clean rutile GeO2(110) surface, etch step *OH + *OH → *O + H2O(g) (H2O forming from OH and a neighbouring OH; once the site has reacted with 2 HF), cell area 1.07 nm²
functional: r2SCAN+rVV10
remark: sensitive to the slab's thickness; the initial surface may have a lower form
ZPE correction to Ea: -0.15 eV
zero point correction to the reaction energy (separated products): -0.16 eV

Ge(111) whose top-layer Ge atoms each carry one F, etch step (*Ge)GeF3 + HCl(g) → *GeH + GeClF3(g) (HCl breaking the last Ge-Ge back bond; once the site has reacted with 2 F2), 1.25 nm² supercell
functional: r2SCAN+rVV10
remark: an adsorbed atom starts beneath the surface; other bonds change too
ΔZPE of activation from the adsorbed state: -0.09 eV
zero-point energy correction to the transition-state energy, relative to the separated reactants: -0.03 eV
zero-point energy correction to the reaction energy, from separated reactants to separated products: 0.01 eV

clean (110) surface of GaAs, reaction PH3(g) → PH2* + H* (dissociative adsorption; PH2 goes to the Ga atom and H to the As atom) at two top atoms that face each other across a trough (bare Ga and bare As), 1.35 nm² supercell
functional: r2SCAN+rVV10
zero-point vibrational energy (ZPVE) correction to the barrier height, measured from the adsorbed state: -0.11 eV
zero-point energy correction to the transition-state energy relative to the separated reactants: -0.04 eV
change in the pre-reaction adsorption energy on including ZPE: 0.08 eV
zero-point energy correction to the reaction energy from the separated reactants to the product: 0.03 eV

Pd(111) with a terrace Br coverage of 1.0 nm⁻², etch step *Pd + *Br → PdBr(g) (the Pd is an adatom, and takes Br from the terrace), 1.05 nm² supercell
functional: r2SCAN+rVV10
remark: r2SCAN+rVV10's magnetism here may be an artefact
zero-point vibrational energy correction to the activation barrier: -0.01 eV